Simulation summary

- aqueous Al(OH)₂(H₂O)-SbH₂ + HF reaction (Al–Sb cleavage, AlSb cluster model), extra explicit waters: 3, etchant: 1 M, path: new group binds to the metal first: ωB97M-V/SMD//B3LYP-D4 (remark: this method missed its lab check; the metal has fewer neighbors than in many solids, so may react far more easily than its film; the metal may hold too few waters; ωB97M-V's barriers on metals are below measured ones) contribution of the gas-phase electronic energy to Δ‡G at T = 25 °C 68.0 kJ/mol, continuum solvation correction ΔΔG_solv to the free-energy barrier at 25 °C -40.0 kJ/mol, ZPE correction to the activation free energy at 25 °C 2.1 kJ/mol, thermal enthalpy correction to ΔG‡ (excluding ZPE) at 25 °C -0.1 kJ/mol, entropy term (-TΔS) of the free energy barrier at 25 °C 1.7 kJ/mol
- acidic Sc–O hydrolysis (cluster: Sc(OH)F(H₂O)-OSc(OH)₂(H₂O), model for: Sc₂O₃, etchant: aq. H₃O⁺), microsolvated by 3 additional H2O, c(etchant) = 1 mol/L, bond hydrolysis: ωB97M-V/SMD//B3LYP-D4 (remark: this method missed its lab check; the metal has fewer neighbors than in many solids, so may react far more easily than its film; the metal may hold too few waters; ωB97M-V's barriers on metals are below measured ones; forms with a further bridge, which can be much lower, were left out) contribution of the gas-phase electronic energy to Δ‡G at T = 25 °C 48.1 kJ/mol, continuum solvation correction ΔΔG_solv to the free-energy barrier at 25 °C 2.5 kJ/mol, ZPE correction to the activation free energy at 25 °C 4.1 kJ/mol, thermal enthalpy correction to ΔG‡ (excluding ZPE) at 25 °C -5.6 kJ/mol, entropy term (-TΔS) of the free energy barrier at 25 °C 11.1 kJ/mol
- cleavage of the B–O bond in the borosilicate glass model cluster B(OH)₂-OSi(OH)₃ by aqueous NH₃, explicit solvation by 3 further H2O, 1 mol dm⁻³ etchant, by an associative mechanism: ωB97M-V/SMD//B3LYP-D4 (remark: this method missed its lab check) contribution of the gas-phase electronic energy to Δ‡G at T = 25 °C 31.9 kJ/mol, continuum solvation correction ΔΔG_solv to the free-energy barrier at 25 °C -11.5 kJ/mol, ZPE correction to the activation free energy at 25 °C 16.4 kJ/mol, thermal enthalpy correction to ΔG‡ (excluding ZPE) at 25 °C -6.3 kJ/mol, entropy term (-TΔS) of the free energy barrier at 25 °C 66.9 kJ/mol
- aqueous cleavage of the Si-O bond of SiF2-O in the ring SiF2O(SiH2O)4 (a cluster model of SiO2) by HF2⁻, explicit solvation by 3 further H2O, 1 mol dm⁻³ etchant, by an associative mechanism: ωB97M-V/SMD//B3LYP-D4 (remark: this method missed its lab check) contribution of the gas-phase electronic energy to Δ‡G at T = 25 °C -89.8 kJ/mol, continuum solvation correction ΔΔG_solv to the free-energy barrier at 25 °C 48.4 kJ/mol, ZPE correction to the activation free energy at 25 °C 9.5 kJ/mol, thermal enthalpy correction to ΔG‡ (excluding ZPE) at 25 °C 0.7 kJ/mol, entropy term (-TΔS) of the free energy barrier at 25 °C 55.1 kJ/mol
- Si–O bond cleavage in SiF₃-OSiF₃ (a cluster model of SiO₂) by HF₂⁻ in aqueous solution, explicit solvation by 3 further H2O, 1 mol dm⁻³ etchant, by an associative mechanism: ωB97M-V/SMD//B3LYP-D4 (remark: this method missed its lab check; rough, as its top isn't a saddle; a lower path may exist) contribution of the gas-phase electronic energy to Δ‡G at T = 25 °C -22.1 kJ/mol, continuum solvation correction ΔΔG_solv to the free-energy barrier at 25 °C 18.9 kJ/mol, ZPE correction to the activation free energy at 25 °C 6.1 kJ/mol, thermal enthalpy correction to ΔG‡ (excluding ZPE) at 25 °C 1.6 kJ/mol, entropy term (-TΔS) of the free energy barrier at 25 °C 51.5 kJ/mol
- the aqueous cleavage of the Si-O bond of SiH-O at a corner of the cage Si4O6, whose other corners bear H (a cluster model of hydrogen silsesquioxane) by water, 3 further explicit waters, in pure water, associative path: ωB97M-V/SMD//B3LYP-D4 (remark: this method missed its lab check) contribution of the gas-phase electronic energy to Δ‡G at T = 25 °C 47.3 kJ/mol, continuum solvation correction ΔΔG_solv to the free-energy barrier at 25 °C -44.0 kJ/mol, ZPE correction to the activation free energy at 25 °C 4.4 kJ/mol, thermal enthalpy correction to ΔG‡ (excluding ZPE) at 25 °C -0.8 kJ/mol, entropy term (-TΔS) of the free energy barrier at 25 °C 46.0 kJ/mol
- Si–C cleavage reaction Si(OH)₃–CH₃ + OH⁻ + N(CH₃)₄⁺ in water (cluster model of low-κ OSG), associative mechanism, 3 additional explicit waters, preformed etchant complex at 1 mol/L: ωB97M-V/SMD//B3LYP-D4 (remark: this method missed its lab check; B3LYP-D4 and ωB97M-V disagree, so the saddle may be misplaced) contribution of the gas-phase electronic energy to Δ‡G at T = 25 °C 139.9 kJ/mol, continuum solvation correction ΔΔG_solv to the free-energy barrier at 25 °C -13.7 kJ/mol, ZPE correction to the activation free energy at 25 °C -3.1 kJ/mol, thermal enthalpy correction to ΔG‡ (excluding ZPE) at 25 °C -1.6 kJ/mol, entropy term (-TΔS) of the free energy barrier at 25 °C 3.7 kJ/mol
- F⁻-induced Si–N bond scission in Si(NH₂)₂(OH)-N(SiH₃)₂ (a cluster representing silicon nitride) in water, explicit solvation by 3 further H2O, 1 mol dm⁻³ etchant, by an associative mechanism: ωB97M-V/SMD//B3LYP-D4 (remark: this method missed its lab check; ωB97M-V's Si-N barriers are far below those from measured etch rates) contribution of the gas-phase electronic energy to Δ‡G at T = 25 °C -72.1 kJ/mol, continuum solvation correction ΔΔG_solv to the free-energy barrier at 25 °C 82.6 kJ/mol, ZPE correction to the activation free energy at 25 °C 13.5 kJ/mol, thermal enthalpy correction to ΔG‡ (excluding ZPE) at 25 °C -5.9 kJ/mol, entropy term (-TΔS) of the free energy barrier at 25 °C 68.7 kJ/mol